Calculated properties

formula  case  theory  remark  result
reaction [Ge(OH)5]⁻ + C6H5NO2 ⇌ [Ge(C6H4NO2)(OH)4]⁻ + H2O in aqueous solution  ligand, in any protonation state: picolinate  ωB97M-V/SMD//B3LYP-D4 with no outer waters  not checked against measurements, and ωB97M-V/SMD's mean absolute error on binding constants is 9.3 log units  log10 of the equilibrium constant at 25 °C 5.1; standard Gibbs energy of reaction at 25 °C -29.3 kJ/mol
reaction [SiO(OH)3]⁻ + C6H6O ⇌ [SiO(C6H5O)(OH)2]⁻ + H2O in aqueous solution  ligand, in any protonation state: phenolate  ωB97M-V/C-PCM//B3LYP-D4 with no outer waters  not checked against measurements, and ωB97M-V/SMD's mean absolute error on binding constants is 9.3 log units  log10 of the equilibrium constant at 25 °C -2.2
the aqueous equilibrium [As(C2H3O2)(OH)2] + C2H4O2 ⇌ [As(C2H3O2)2(OH)] + H2O  ligand, in any protonation state: acetate  ωB97M-V/C-PCM//B3LYP-D4 with no outer waters  not checked against measurements, and ωB97M-V/SMD's mean absolute error on binding constants is 9.3 log units  log10 of the equilibrium constant at 25 °C -3.8
[Sn(OH)6]²⁻ + C2H5NO2 ⇌ [Sn(C2H4NO2)(OH)5]²⁻ + H2O in water  ligand, in any protonation state: glycinate  r2SCAN-D4/SMD//B3LYP-D4 with no outer waters  not checked against measurements, and ωB97M-V/SMD's mean absolute error on binding constants is 9.3 log units  log10 of the equilibrium constant at 25 °C 3.3
the aqueous equilibrium [Hf(OH)4(H2O)2] + C6H6O3 ⇌ [Hf(C6H5O3)(OH)3(H2O)] + 2 H2O  ligand, in any protonation state: maltolate  PBE0-D3(BJ)/SMD//B3LYP-D4 with no outer waters  not checked against measurements, and ωB97M-V/SMD's mean absolute error on binding constants is 9.3 log units  log10 of the equilibrium constant at 25 °C 9.3
the aqueous equilibrium [Ge(OH)5]⁻ + C7H6O3 ⇌ [Ge(C7H4O3)(OH)3]⁻ + 2 H2O  ligand, in any protonation state: salicylate  ωB97M-V/SMD//B3LYP-D4 with 12 explicit outer waters plus a DLPNO-CCSD(T) correction found without them  not checked against measurements, and ωB97M-V/SMD's mean absolute error on binding constants is 2.5 log units  log10 of the equilibrium constant at 25 °C 8.6
the aqueous equilibrium [Hf(OH)4(H2O)2] + C7H5NO4 ⇌ [Hf(C7H3NO4)(OH)2(H2O)2] + 2 H2O  ligand, in any protonation state: dipicolinate  ωB97M-V/SMD//B3LYP-D4 with no outer waters  not checked against measurements, and ωB97M-V/SMD's mean absolute error on binding constants is 9.3 log units  log10 of the equilibrium constant at 25 °C 19.2; standard Gibbs energy of reaction at 25 °C -109.7 kJ/mol
formation of [Sb(H3SiO4)2(OH)(H2O)] from [Sb(H3SiO4)(OH)2] and H4SiO4 in aqueous solution  ligand, in any protonation state: silicate  ωB97M-V/C-PCM//B3LYP-D4 with no outer waters  not checked against measurements, and ωB97M-V/SMD's mean absolute error on binding constants is 9.3 log units  log10 of the equilibrium constant at 25 °C 1.6
the aqueous equilibrium [MoO4]²⁻ + C6H6O ⇌ [MoO3(C6H5O)(OH)]²⁻  ligand, in any protonation state: phenolate  DLPNO-CCSD(T)/CBS//B3LYP-D4 plus ωB97M-V/SMD solvation with no outer waters  not checked against measurements, and ωB97M-V/SMD's mean absolute error on binding constants is 9.3 log units  log10 of the equilibrium constant at 25 °C -6.3
substitution equilibrium [Ti(H3SiO4)(OH)5]²⁻ + H4SiO4 ⇄ [TiO(H3SiO4)2(OH)2]²⁻ + 2 H2O in aqueous medium  ligand, in any protonation state: silicate  LC-ωPBE-D3(BJ)/SMD//B3LYP-D4 with no outer waters  not checked against measurements, and ωB97M-V/SMD's mean absolute error on binding constants is 9.3 log units  log10 of the equilibrium constant at 25 °C 10.6
substitution equilibrium [Hf(OH)6]²⁻ + C2H5NO2 ⇄ [Hf(C2H3NO2)(OH)4]²⁻ + 2 H2O in aqueous medium  ligand, in any protonation state: acetohydroxamate  r2SCAN-D4/SMD//B3LYP-D4 with 12 explicit outer waters  not checked against measurements, and ωB97M-V/SMD's mean absolute error on binding constants is 2.5 log units; a structure keeps a stray imaginary mode  log10 of the equilibrium constant at 25 °C 5.6
substitution equilibrium [Hf(OH)6]²⁻ + C3H6O3 ⇄ [Hf(C3H4O3)(OH)4]²⁻ + 2 H2O in aqueous medium  ligand, in any protonation state: L-lactate  ωB97M-V/SMD//B3LYP-D4 with no outer waters  not checked against measurements, and ωB97M-V/SMD's mean absolute error on binding constants is 9.3 log units  log10 of the equilibrium constant at 25 °C 14.3; standard Gibbs energy of reaction at 25 °C -81.6 kJ/mol
aqueous-phase ligand substitution step [Zr(C5H7O2)(OH)(H2O)4]²⁺ + C5H8O2 ⇄ [Zr(C5H7O2)2(H2O)4]²⁺ + H2O  ligand, in any protonation state: acetylacetonate  r2SCAN-D4/SMD//B3LYP-D4 with no outer waters  not checked against measurements, and ωB97M-V/SMD's mean absolute error on binding constants is 9.3 log units  log10 of the equilibrium constant at 25 °C 8.1
Mo(OH)4(H2O)2 + C2H2O4 = Mo(C2O4)(OH)2(H2O)2 + 2 H2O (aqueous)  ligand, in any protonation state: oxalate  r2SCAN-D4/SMD//B3LYP-D4 with no outer waters  not checked against measurements, and ωB97M-V/SMD's mean absolute error on binding constants is 9.3 log units  log10 of the equilibrium constant at 25 °C 14.4
the aqueous equilibrium [WO3(OH)]⁻ + C6H6O ⇌ [WO2(C6H5O)(OH)2]⁻  ligand, in any protonation state: phenolate  ωB97M-V/SMD//B3LYP-D4 with no outer waters  not checked against measurements, and ωB97M-V/SMD's mean absolute error on binding constants is 9.3 log units  log10 of the equilibrium constant at 25 °C -4.0; standard Gibbs energy of reaction at 25 °C 22.8 kJ/mol
reaction [TeO(H3SiO4)(OH)4]⁻ + H4SiO4 ⇌ [TeO(H3SiO4)2(OH)3]⁻ + H2O in aqueous solution  ligand, in any protonation state: silicate  LC-ωPBE-D3(BJ)/SMD//B3LYP-D4 with no outer waters  not checked against measurements, and ωB97M-V/SMD's mean absolute error on binding constants is 9.3 log units  log10 of the equilibrium constant at 25 °C 1.3